When the band of the Si-O stretch of O bonded to Ru and Si (the lower in wavenumber of 2 such; one mode per cell) at the reacting site after the step O-H* + O-Ru(EtCp)* → (O)2Ru* + EtCpH (earlier: Ru(EtCp)(dmpd) binds at O-H and loses dmpd as Hdmpd; dmpd = 2,4-dimethylpentadienyl) on amorphous SiO2 with 4.1 OH per nm² (1.5 nm² cell) is calculated with DFT-PBEsol (remark: one small patch, and a learned potential made the glass; the product may have lower forms), the mean bond distance of the stretching bonds is 1.622 Å. When a surface Ti atom (bonded to 5 N, and to O of the adsorbate; 0.1 Å above the adsorbate-free surface's top heavy atom) beside intact adsorbed SOCl2 on bare TiN(100) (coverage 0.86 per nm²) is calculated with r2SCAN on r2SCAN+rVV10 geometries (remark: partly dissociated, with a bond stretched by over 18%; at best metastable, as a reacted form is lower), the Bader charge on Ti in the ground state is 1.97 e and the atoms-in-molecules (AIM) charge on Ti with the core vacancy present and its charge counted is 1.60 e. When the gas-phase ligand exchange Mo(C2H5)Cl3 + Zn(C2H5)2 → Mo(C2H5)2Cl2 + Zn(C2H5)Cl is calculated with transition-state theory with Eckart tunneling on PBE0-D3(BJ)//ωB97X-D3(BJ) (remark: not checked against measurements; overstated, as the saddle lies below the reactants), the log10 k at 100 °C (high-pressure limit, k in cm³ molecule⁻¹ s⁻¹) is -18.0, the log10 k at 200 °C (high-pressure limit, k in cm³ molecule⁻¹ s⁻¹) is -17.8, the log10 k at 300 °C (high-pressure limit, k in cm³ molecule⁻¹ s⁻¹) is -17.6 and the log10 k at 400 °C (high-pressure limit, k in cm³ molecule⁻¹ s⁻¹) is -17.4. We ran rev-vdW-DF2 on an ordered monolayer of the amine C12H27N (R-NH2 → RNH2*, R = dodecyl) on bare (111)-oriented palladium surface (3.81 × 10¹⁴ molecules/cm², 1 per cell) (remark: this kind of calculation missed its lab check; r2SCAN+rVV10's magnetism here may be an artefact) and found that its monolayer thickness (top atom of the uncoated surface to top atom of the molecules, excluding H) is 12.2 Å. We ran ωB97M-V//ωB97X-D3(BJ) on gaseous Te(OiPr)2 (name: diisopropoxotellurium) and found that its Te 5p character of the orbital vacated on vertical ionization is 88 %, its O 2p character of the orbital vacated on vertical ionization is 8 % and its r_rms of the orbital vacated on vertical ionisation is 1.7 Å. When a parallel bilayer of GaSe-type AlSe on ZrS2 midway between AbC AbbA and AbC BccB stacking (sites lettered from the bottom, anions in capitals, strained to a common lattice) is calculated with rev-vdW-DF2 (remark: not checked against measurements), the Δφ (electrostatic potential in vacuum, above minus below) is 114.9 mV. We ran DFT (r2SCAN) on an O atom (bonded to 1 In and 2 Ga at 1.85 to 2.15 Å) in amorphous In-Ga oxide (In:Ga = 1:1) (defect-free, quenched sample 6) (remark: such values missed their lab check; a learned potential made the glass) and found that its electric quadrupole coupling constant C_Q of the O-17 nucleus is 4.98 MHz and its EFG asymmetry parameter η is 0.15. When interstitial H in amorphous In-Sn-O with an In/Sn atomic ratio of 1/1 (Fermi level at the conduction band edge, relative to ½H2) is calculated with hybrid DFT (HSE06) (remark: a learned potential made the glass; not checked against measurements), the formation energy spread (1σ) over sites at charge +1 is 0.23 eV and the site-to-site spread (1σ) in the formation energy of the -1 state with only the hydride counted for the -1 state is 0.28 eV.